Computed values

With GGA-PBEsol, we obtain for CdHf2 (I4/mmm, tetragonal) (DFT-r2SCAN optimised crystal structure) a mean Fermi velocity vF of 4.63 ×10⁵ m/s.
With HSE, we obtain for CaGe (Cmcm, orthorhombic) (r2SCAN cell and atomic positions, with b > a > c) a mean Fermi velocity vF of 6.15 ×10⁵ m/s.
Calculations on antifluorite Ir2P (DFT-r2SCAN optimised crystal structure) with r2SCAN with spin–orbit coupling (remark: the lattice has imaginary phonons at 295 K in one or more functionals) yield a mean Fermi velocity vF of 10.5 ×10⁵ m/s.
Calculations on Pt2Ta (Cmcm, orthorhombic) (structure relaxed with r2SCAN, axes chosen so that a > b > c) with HSE yield a mean Fermi velocity vF of 7.12 ×10⁵ m/s.
Calculations on Cu (Fm-3m) (r2SCAN structure) with LAK yield a mean Fermi velocity vF of 11.6 ×10⁵ m/s.
With r²SCAN, we obtain for Ni2Hf3Si3 (Cmcm, orthorhombic) (r²SCAN geometry, a < b < c setting) a mean Fermi velocity vF of 4.21 ×10⁵ m/s.
Calculations on Ru3LuB2 (P6/mmm, hexagonal) (DFT-r2SCAN optimised crystal structure) with LAK yield a mean Fermi velocity vF of 4.51 ×10⁵ m/s.
With LAK, we obtain for Lu5Ge3C (P6_3/mcm, hexagonal) (DFT-r2SCAN optimised crystal structure) a mean Fermi velocity vF of 2.95 ×10⁵ m/s.
Calculations on ThCr2Si2-type Co2SrSi2 (I4/mmm, tetragonal) (DFT-r2SCAN optimised crystal structure) with r2SCAN with spin–orbit coupling yield a mean Fermi velocity vF of 5.45 ×10⁵ m/s.
Calculations on PbCdLi2 (F-43m, cubic) (DFT-r2SCAN optimised crystal structure) with LAK (remark: the lattice has imaginary phonons at 295 K in one or more functionals) yield a mean Fermi velocity vF of 7.76 ×10⁵ m/s.
With r²SCAN, we obtain for Zn5Ca (P6/mmm, hexagonal) (DFT-r2SCAN optimised crystal structure) a mean Fermi velocity vF of 9.65 ×10⁵ m/s.
With r2SCAN with spin–orbit coupling, we obtain for InPtCa (Pnma, orthorhombic) (r²SCAN geometry, b < a < c setting) a mean Fermi velocity vF of 5.88 ×10⁵ m/s.